Within harmonic transition-state theory on optB88-vdW//rev-vdW-DF2, the reaction AlH3(N(CH3)3)* → AlH3* + N(CH3)3* on Ir(111) precovered with 2.5 Me-amd per nm² (1.61 nm² cell, Me-amd: N,N'-dimethylacetamidinate) (remark: the same calculation in rev-vdW-DF2 missed its lab check on clean surfaces' barriers; it may split as it lands; the barrier may be too high, as the path starts above the reactants' lowest state; may be too fast, as any rise to the separated fragments isn't counted) is found to have a log10 of the forward rate constant in s⁻¹ (200 °C) of -2.3, a log10 of the forward rate constant in s⁻¹ (300 °C) of 0.4 and a log10 of the forward rate constant in s⁻¹ (400 °C) of 2.4.